At the HSE06 level, Sc₆MgC₂O₆ [Fmmm] shows a calculated band gap of 0.91 eV. According to r2SCAN+rVV10, LiAl2O2N [Pmc21] has a cell volume per atom of 10.1 Å³ per atom. According to HSE06, PtZn₆O₈ [C2/m] has a magnetization M of 0.00 μ_B/atom. According to HSE06, SbO₅P [C2/c] has a calculated minimum direct band gap of 4.90 eV and a calculated band-gap energy (incl. SOC) of 4.90 eV. According to r2SCAN, BiSnPt₆ [I4mm] has a calculated band gap of 0.00 eV. According to r2SCAN, RhPd₅Te₄ [P1] has a cell volume per atom of 21.3 Å³ per atom. At the r2SCAN level, Ni₉Si (131) [Cmmm] shows a surface energy per unit area of 2.27 J/m^2. At the r2SCAN level, Zr2Se3S3 [P21/m] shows a shear modulus of elasticity of 18 GPa and a tensile modulus of 45 GPa. According to r2SCAN, Ir4Hg2Al3 [I4/mmm] has a heat of formation of -0.58 eV/atom. At the r2SCAN level, AlPd₂Li [I4/mmm] shows a heat of formation of -0.81 eV/atom. According to r2SCAN+U, at the ground state's structure, YLaO₂F₂ [R3m] has a predicted Ce³⁺ 5d level position below the host CBM of 0.47 eV. According to RPBE, Tc₃Sb₃As₄ (211) [Im3̄m] has a H adsorption energy (RPBE) of 0.02 eV.